Calculated properties

Crystal & System & Theory & Remark & Mean Ti Born charge Z* parallel to a [e] & Average Ti Born charge Z* parallel to b [e] & Site-averaged BEC of Ti along c [e] & Mean Zr Born charge Z* parallel to a [e] & Average Zr Born charge Z* parallel to b [e] & Site-averaged BEC of Zr along c [e] \\
\hline
perovskite SrTiO3 with 1 Ba for Sr and 1 Zr for Ti in 8 formula units & one quasi-random cell, stress-free, space group R3, pseudocubic axes a ≤ b ≤ c & PBEsol on r²SCAN+rVV10 geometries & not checked against measurements & 6.58 & 6.58 & 6.58 & 6.61 & 6.61 & 6.61 \\